Task: estimate the r2SCAN result for monoclinic Cr2NbWO8 [Cm].
Answer: formation energy -2.47 eV/atom

Task: estimate the r2SCAN result for orthorhombic Na2CrS2 [Ibam].
Answer: formation energy -1.08 eV/atom